crystal, symmetry, case, theory, result
cinnabar-type mercuric telluride, -, "Co_Hg, Co doping level: 8.33%", MS0, net spin magnetic moment per cell 2.997 Bohr magnetons; largest on-site spin moment 2.239 Bohr magnetons
Sc₅C, R3̄m, -, r2SCAN, lattice constant a 3.311 Å; lattice constant c 40.92 Å; crystal density 3.037 g cm⁻³; average distance from each atom to its closest neighbor 2.774 Å; minimum distance between any two atoms 2.273 Å